Task: estimate the r2SCAN+rVV10 result for cubic ordered In0.25Al0.75P (P-43m).
Answer: bulk modulus 86 GPa

Task: estimate the r2SCAN+U result for beta-B4CuO7.
Answer: bulk modulus 227 GPa

Task: estimate the DFT-r2SCAN result for TmCrB4 (Pbam).
Answer: bulk modulus 212 GPa

Q: What does DFT-r2SCAN give for tetragonal GaN4PZn2 (I-4)?
A: The bulk modulus is 200 GPa.